| formula | space group | system | functional | remark | result |
|---|---|---|---|---|---|
| CdAl3SiP5 | P2_1 | - | HSE | - | calculated VBM–CBM gap 2.55 eV |
| Hf3NiPt2 (311) surface | Cmcm | ISPIN = 1 | r²SCAN | - | surface energy 1.79 J/m² |
| Ti3W10C13 | R-3m | - | r²SCAN | - | calculated VBM–CBM gap 0.00 eV |
| LaMn2AuTe2O12 | C2/c | (001) surface | r2SCAN+U | - | E_ads(H2O) on a metal or metalloid ion -1.24 eV; E_ads(NH3) on a metal or metalloid ion -1.97 eV; E_ads(H2O) − E_ads(NH3) on a metal or metalloid ion 0.73 eV |
| Ba2Ca2Cu2Ga2O6SeS | Pmma | - | HSE06+D3 | - | calculated electronic band gap E_g with SOC included 1.78 eV; density 5.81 g/cm^3; energy above the lowest-energy combination of other phases 71 meV atom⁻¹ |
| Ni(HNO3)(NO3)2 | Pc | - | r2SCAN+U+rVV10 | the magnetic order is undecided | site magnetic moment (max.) 1.72 μB; saturation magnetic polarisation J_s 0.15 T; energy gain of the FM state over the most stable alternative spin configuration 0.0 meV per magnetic atom |
| HfZrPd | P4/nmm | - | GGA-PBEsol | - | cell volume per atom 19.2 Å³/atom |
| RbSbO3 | R-3 | - | r2SCAN+rVV10 | - | cell volume per atom 16.3 Å³/atom |
| MgZn2As2 (01-11) surface | P-3m1 | against: TiO2 | r2SCAN+rVV10 | - | E_vac − E_VBM (semilocal DFT) 4.15 eV; electron affinity χ from a semilocal functional 3.67 eV |
| La16Ga8AsN23 | P2 | - | HSE | - | calculated VBM–CBM gap 2.00 eV |
| bixbyite In2O3 | - | H_i center | derived from HSE06, and from a hydrogen-like model (on r2SCAN's band mass), and from the study of a defect (r2SCAN, against HSE06's band edges) | - | energy of formation of singly positively charged hydrogen with the Fermi energy at the hydrogen donor level 0.81 eV |
| ErScNi | Pm | - | BEEF-vdW | 4f levels left out | calculated VBM–CBM gap 0.00 eV |